Computed values

compound & symmetry & system & functional & remark & result & experiment \\
\hline
CdZn$_{5}$STe$_{5}$ & P3m1 & point defect In$_{Cd}$, 1 in 4 & DFT (r2SCAN) & - & substitution energy 0.95 eV & - \\
Ge$_{3}$SnSi$_{2}$N$_{8}$ & Pm & - & hybrid DFT (HSE06) & doubtful: it includes the strain energy of another functional's geometry & mixing energy relative to Ge$_{3}$Si$_{3}$N$_{8}$ and Ge$_{3}$Sn$_{3}$N$_{8}$ in the P-6 structure 58.66 meV per atom & - \\
TiTaAl$_{2}$ & Pmmm & point defect v$_{Ti}^{×}$, 32-atom cell, from the pure elements & DFT (PBEsol) & - & E$_{form}$ 2.11 eV & - \\
barium selenide & I4/mmm & point defect v$_{Ba}^{×}$, under -0.75% of biaxial strain in the (001) plane, 32-atom cell & DFT (PBE) & doubtful: the moment doesn't fit the electron count, so bands are partly filled on this k-mesh & calculated maximum gap around the Fermi energy 1.960 eV; calculated HOMO-LUMO energy gap ΔE$_{HL}$ 0.000 eV & undoped BaSe (Fm-3m): band gap = 3.7 eV \\